Within r2SCAN meta-GGA, Li2Mg2Rh2InGa (P-4m2) is found to have a states at the Fermi level per eV per atom of its element (Rh 4d) of 0.59, a states at the Fermi level per eV per atom of its element (In 5s) of 0.067, a states at the Fermi level per eV per atom of its element (In 5p) of 0.65, a states at the Fermi level per eV per atom of its element (Ga 4s) of 0.052 and a states at the Fermi level per eV per atom of its element (Ga 4p) of 0.66.

Within r2SCAN+rVV10, Ba2Cu3AgSb4 (P-4m2) is found to have a states at the Fermi level per eV per atom of its element (Ba 5d) of 0.18, a states at the Fermi level per eV per atom of its element (Cu 3d) of 0.16, a states at the Fermi level per eV per atom of its element (Ag 4d) of 0.097, a states at the Fermi level per eV per atom of its element (Sb 5s) of 0.031 and a states at the Fermi level per eV per atom of its element (Sb 5p) of 0.51.

Within r2SCAN meta-GGA, GdFe4Al8 (I4/mmm) is found to have a states at the Fermi level per eV per atom of its element (Gd 5d) of 0.56, a states at the Fermi level per eV per atom of its element (Gd 4f) of 0.024, a states at the Fermi level per eV per atom of its element (Fe 3d) of 0.85 and a states at the Fermi level per eV per atom of its element (Al 3p) of 0.18.

Ca5In (P4/mmm) was studied in r2SCAN meta-GGA, where its states at the Fermi level per eV per atom of its element (Ca 3d) equals 0.53, its states at the Fermi level per eV per atom of its element (In 5s) equals 0.068 and its states at the Fermi level per eV per atom of its element (In 5p) equals 0.51.

Within r2SCAN meta-GGA, CuFeIrS4 (Imma) is found to have a states at the Fermi level per eV per atom of its element (Cu 3d) of 0.17, a states at the Fermi level per eV per atom of its element (Fe 3d) of 0.25, a states at the Fermi level per eV per atom of its element (Ir 5d) of 0.23 and a states at the Fermi level per eV per atom of its element (S 3p) of 0.16.

Within r2SCAN meta-GGA, Nb6FeIr (Pm-3) is found to have a states at the Fermi level per eV per atom of its element (Nb 4d) of 0.77, a states at the Fermi level per eV per atom of its element (Fe 3d) of 0.97 and a states at the Fermi level per eV per atom of its element (Ir 5d) of 0.32.

Within r2SCAN meta-GGA, Rh5In7 (I4mm) is found to have a states at the Fermi level per eV per atom of its element (Rh 4d) of 0.74, a states at the Fermi level per eV per atom of its element (In 5s) of 0.079 and a states at the Fermi level per eV per atom of its element (In 5p) of 0.37.

Ba3Pd2Ga3 (Cmcm) was studied in r2SCAN meta-GGA, where its states at the Fermi level per eV per atom of its element (Ba 5d) equals 0.61, its states at the Fermi level per eV per atom of its element (Pd 4d) equals 0.23, its states at the Fermi level per eV per atom of its element (Ga 4s) equals 0.048 and its states at the Fermi level per eV per atom of its element (Ga 4p) equals 0.84.